Computed values

HSE06 run on Cs2PdSe2 in Immm finished: cell volume per atom = 33 Å³ per atom
AM05 run on ordered Hf0.5Zr1.5Zn in P4mm finished: cell volume per atom = 20 Å³ per atom
r2SCAN run on LiTaF6 in C2/m finished: cell volume per atom = 14 Å³ per atom
PET-OMAD-S (machine-learned potential) run on ScPdSn in F-43m finished: cell volume per atom = 21 Å³ per atom